Calculated properties

Calculations on BaTi(AsO4)2 [C2/m] with HSE06 hybrid DFT yield a calculated band gap of 4.3 eV.
With r2SCAN meta-GGA, we obtain for Ba6SrMg5 [Immm] a reflectance at 450 nm of 47 %, a reflectance at 550 nm of 49 %, a reflectance at 633 nm of 52 % and a reflectance at 650 nm of 53 %.
Calculations on Hf8Pd3Cu [P4/mmm] with r2SCAN meta-GGA yield a N(EF) including spin-orbit coupling of 0.59 per eV per atom.
With r2SCAN meta-GGA, we obtain for FePt4 [I4/m] a Fe magnetic moment of 3.46 Bohr magnetons and a Pt magnetic moment of 0.38 Bohr magnetons.
With r²SCAN+rVV10, we obtain for NbTcS4 [Pm] an in-plane electron effective mass of 2.4 m_e, an electron DOS effective mass of 8.8 m_e, an effective conduction band density of states (300 K) of 6.6e+20 cm⁻³, a gap to the next-higher conduction band of 1.05 eV, an effective hole mass of 0.93 m_e and an in-plane effective mass of holes of 0.76 m_e.
Calculations on CsNaThTe3 [P21/m] with r²SCAN+rVV10 yield a V/N of 41 Å³/atom.
With r²SCAN+rVV10, we obtain for Ca2SnBi2 [P63/mmc] a L* value of 75, an a* of 5, a color parameter b* of 1 and a CIELAB chroma of 5.
With HSE06 hybrid DFT, we obtain for low-temperature rhombohedral GaMo4S8 a highest Mo on-site moment magnitude within atom-centered spheres of 0.18 Bohr magnetons.